ScSe2 (P-3m1) / r2SCAN+rVV10 / net magnetic moment μ 0.00 μB/atom
KSc8B12 (Pmma) / DFT-PBEsol / mass density 2.94 g/cm³ / decomposition energy (negative if stable) 64 meV atom⁻¹ / D(EF) 0.49 per eV per atom
tantalum nitride Ta4N5 (#87) / DFT-r2SCAN / mass density 13.12 g/cm³ / decomposition energy (negative if stable) 50 meV atom⁻¹ / cohesion energy 7.43 eV/atom / D(EF) 0.16 per eV per atom
KSr7Al4Nb4O24 (#215) / DFT-r2SCAN / compression modulus 182 GPa
SiPSe (P21/c) / r2SCAN+rVV10 / compression modulus 30 GPa
lithium calcium magnesium fluoride LiCa7Mg16F48 (#3), (101) slab / DFT-r2SCAN / E_surf 0.54 J/m2
TiMo2Al intermetallic (#225) / DFT-r2SCAN / formation energy per atom 0.03 eV/atom
La2Y68Hf3Mo11O144 (#1) / DFT-HSE06 / theoretical energy gap 3.20 eV
NbKrF7 (P21/c) / r2SCAN+rVV10 / hole self-trapping energy 1.93 eV / separation between the STH level and the top of the valence band 4.05 eV
palladium germanide PdGe2 (#205) / r2SCAN+rVV10 / mean atomic volume 18.4 Å³ per atom
Zn3AlAsSe3 (#20) / DFT-r2SCAN / mass density 4.81 g/cm³ / cohesion energy 3.03 eV/atom
Na4BaSrO4 (P-3m1) / DFT-r2SCAN / mass density 3.98 g/cm³ / decomposition energy (negative if stable) 15 meV atom⁻¹ / cohesion energy 3.90 eV/atom
magnesium platinum aluminum oxide MgPtAl2O6 (#146) / DFT-r2SCAN / compression modulus 222 GPa
Cu16Al15AsTe16S16 (P1), no spin / B3LYP / formation energy per atom -0.76 eV/atom
GeAs2O7 (Pa-3) / r2SCAN, harmonic / lowest zone-centre optical mode frequency calculated with r2SCAN (negative if imaginary) 64 cm⁻¹ / ω_max(Γ) (r2SCAN, no LO-TO splitting) 1038 cm⁻¹ / DFT (r2SCAN) frequency of the lowest-lying period-doubling lattice mode (imaginary taken as negative) 24 cm⁻¹ / maximum phonon wavenumber at the r2SCAN level 1039 cm⁻¹
lutetium carbide Lu2C (#164), (01-12) slab / DFT-r2SCAN / electron work function 3.00 eV
rubidium lanthanum indium telluride RbLa3In2Te3 (#156) / r2SCAN+rVV10 / decomposition energy (negative if stable) 1 meV atom⁻¹
CaSi2O5 (#14) / G0W0@r2SCAN / theoretical G₀W₀ quasiparticle band gap 8.35 eV
Cu2Ga2TeSe3 (#5) / DFT-r2SCAN / theoretical energy gap 0.57 eV
magnesium scandium indium sulfide MgScInS4 (#74) / r2SCAN+rVV10 / mass density 3.38 g/cm³ / decomposition energy (negative if stable) 19 meV atom⁻¹ / cohesion energy 4.53 eV/atom
cesium copper aluminum silicide CsCuAl3Si (#129) / r2SCAN+rVV10 / compression modulus 36 GPa
SrPd intermetallic (#225) / r2SCAN+rVV10 / formation energy per atom -0.37 eV/atom
Li8Sr2Al2Sb2Se5 (#166) / DFT-r2SCAN / elastic shear modulus 29 GPa / elastic modulus 70 GPa
uranium hafnium carbide UHf3C4 (#12) / DFT-r2SCAN / formation energy per atom -0.85 eV/atom
Ba8Zr3Sb4O24 (#221) / DFT-r2SCAN / compression modulus 138 GPa
nickel aluminum selenide Ni4Al7Se2 (#164) / DFT-r2SCAN / mean atomic volume 16.6 Å³ per atom
lanthanum iron aluminum oxide La2FeAlO6 (#148), (10-14) slab / r2SCAN+U / ionization energy 5.95 eV
Zr19VSb12N3Te (#149) / DFT-r2SCAN / largest atomic magnetic moment 1.82 μ_B / saturation magnetic polarisation Js 0.00 T / absolute value of the spin polarization at EF 0.00 % / energetic preference for ferromagnetism over the lowest-lying alternative ordering -19.4 meV per magnetic atom
TiFeCoAl intermetallic (#216), (311) slab, no spin / DFT-r2SCAN (remark: may be polar) / E_surf 3.40 J/m2
h-BN (P63/mmc) / HSE06+D3 / formation energy per atom -1.35 eV/atom; vs experiment: formation enthalpy = -60.7 kcal/mol (hexagonal, 298 K, combustion calorimetry)
hafnium zirconium oxide Hf2ZrO6 (#136), (103) slab / DFT-r2SCAN / E_surf 1.57 J/m2
La2O3 (P63mc) / DFT-r2SCAN / mass density 6.57 g/cm³ / decomposition energy (negative if stable) 68 meV atom⁻¹ / cohesion energy 6.89 eV/atom; vs experiment: La2O3 (P-3m1): cohesive energy = 7.052 eV per atom (heats of formation); La2O3 (hexagonal, P-3m1): density = 6.51 g/cm³ (X-ray)